| crystal | symmetry | functional | maximum principal index of refraction at λ = 1310 nm |
|---|---|---|---|
| monoclinic MgSb2Se2S2 | #12 | r2SCAN with the gap of HSE06, with independent particles | 2.97 |